| formula | space group | system | method | remark | result |
|---|---|---|---|---|---|
| HfO2 | Pca21 | complex formed by hafnium-site scandium and oxygen-site carbon (ScHf–CO), in its lowest form at each charge | DD-r2SCAN | the supercell may bias an open shell's anisotropy; not checked against measurements | slope of the formation energy with tensile biaxial strain in the (001) plane (charge +2, Fermi level at the valence band top) -102 meV/%; slope of the formation energy with tensile strain under uniaxial stress along [100] (charge +2, Fermi level at the valence band top) -17 meV/% |
| beta-Ga2O3 | - | complex formed by gallium-site zirconium and gallium-site iron (ZrGa–FeGa), in its lowest form at each charge | HSE06 | the supercell may bias an open shell's anisotropy; not checked against measurements | slope of the formation energy with tensile biaxial strain in the (001) plane (charge 0) -185 meV/%; slope of the formation energy with tensile strain under uniaxial stress along [100] (charge 0) -45 meV/% |